First-principles data

1. diamond-cubic Si Σ17 (223)/[1-10] symmetric tilt GB: GGA-PBEsol (remark: from thin grains and few k-points, so it can be tenths of an eV off; a lower structure may exist; may depend on the cell's size) EHO − E_VBM(bulk) -0.13 eV, lowest unoccupied level relative to the bulk CBM 0.06 eV